Calculated properties

1. InOCl (P4/nmm): r2SCAN+rVV10 density ρ 5.95 g/cm3, formation energy with respect to competing phases 173 meV per atom, cohesive energy 3.81 eV atom⁻¹ [experimental value: InOCl (Pmmn): density = 4.64 g/cm³]
2. diamond-cubic Ge (Fd-3m, #227): r2SCAN+rVV10 density ρ 5.34 g/cm3, formation energy with respect to competing phases 0 meV per atom, cohesive energy 4.06 eV atom⁻¹ [experimental value: density = 5.36 g/cm³ (298 K), cohesive energy = 3.88 eV per atom (sublimation energy)]
3. PbMnO₃ (P4mm, #99): r2SCAN+U density ρ 8.51 g/cm3, formation energy with respect to competing phases 139 meV per atom, total DOS at the Fermi energy 0.10 per eV per atom
4. BaCa₂Te₃ (I4/mmm, #139): r2SCAN+rVV10 density ρ 4.60 g/cm3, formation energy with respect to competing phases 68 meV per atom, cohesive energy 4.28 eV atom⁻¹